DFT results

With DFT (r2SCAN), we obtain for Sc6Y2Sb7As in No. 44 a formation energy referenced to the Cmmm phases of YSc3Sb4 and YSc3As4 of 12.59 meV atom⁻¹.